Calculated properties

r²SCAN on HSE06 geometries predicts that the Li_Al-V_N complex in 2H-AlN (charge -2, spin 1/2, about Cs symmetry, nucleus: N with 4 Al at 1.88 to 1.92 Å, 1.92 Å from the atom with the most spin, mean of 2 alike) (remark: in a test radical the isotropic part was over 25% off the all-electron value) has an isotropic part of the nitrogen-14 hyperfine tensor of 16.5 MHz and a ¹⁴N anisotropic hyperfine constant b (A∥ = a + 2b) of 1.25 MHz.